{"compound": "Ac3AlTe6", "space_group": "P2_12_12", "method": "HSE06", "calculated minimum vertical gap between the valence and conduction bands [eV]": 1.09}
{"compound": "In3SbS6", "space_group": "P2_1/m", "method": "HSE06", "calculated minimum vertical gap between the valence and conduction bands [eV]": 2.31, "calculated E_g^SOC [eV]": 2.23}
{"compound": "NaSnP", "space_group": "P6_3mc", "method": "HSE06", "calculated minimum vertical gap between the valence and conduction bands [eV]": 1.79}
{"compound": "AgTaO3", "space_group": "Pnn2", "method": "HSE06", "calculated minimum vertical gap between the valence and conduction bands [eV]": 2.83}
{"compound": "KCuTe", "space_group": "P63/mmc", "method": "HSE06", "calculated minimum vertical gap between the valence and conduction bands [eV]": 1.66}
{"compound": "O1-CoO2", "space_group": "P-3m1", "method": "r²SCAN+U+rVV10", "calculated minimum vertical gap between the valence and conduction bands [eV]": 1.68}
{"compound": "La3CuO3Se2", "space_group": "P4/nmm", "method": "HSE06", "calculated minimum vertical gap between the valence and conduction bands [eV]": 2.73, "calculated E_g^SOC [eV]": 2.64}
{"compound": "Cs3BiSe3", "space_group": "P2_13", "method": "r²SCAN+rVV10", "calculated minimum vertical gap between the valence and conduction bands [eV]": 2.32}
{"compound": "InAlS3", "space_group": "P31c", "method": "HSE06", "calculated minimum vertical gap between the valence and conduction bands [eV]": 2.76}
{"compound": "BeGeAs2", "space_group": "I-42d", "method": "HSE06", "calculated minimum vertical gap between the valence and conduction bands [eV]": 1.71, "calculated E_g^SOC [eV]": 1.18}
{"compound": "Na14Cd3Sb4O20", "space_group": "P-1", "method": "HSE06", "calculated minimum vertical gap between the valence and conduction bands [eV]": 3.30}
{"compound": "(CH4)8(CS2)", "space_group": "C2", "method": "HSE06", "calculated minimum vertical gap between the valence and conduction bands [eV]": 4.55}
{"compound": "Rb5Sc5In8O21", "space_group": "P1", "method": "r²SCANh", "calculated minimum vertical gap between the valence and conduction bands [eV]": 3.23, "calculated E_g^SOC [eV]": 2.90, "volumetric mass density [g/cc]": 5.31, "E_hull (compound itself excluded from the hull) [meV atom⁻¹]": 52}
{"compound": "Bi2Cr5O18", "space_group": "C2", "method": "HSE06", "calculated minimum vertical gap between the valence and conduction bands [eV]": 2.88, "calculated E_g^SOC [eV]": 2.81}
{"compound": "Ni(NO3)2", "space_group": "P-1", "method": "r²SCAN+U+rVV10", "calculated minimum vertical gap between the valence and conduction bands [eV]": 3.06}
{"compound": "ScTiO3", "space_group": "Pnma", "method": "HSE06", "calculated minimum vertical gap between the valence and conduction bands [eV]": 2.16}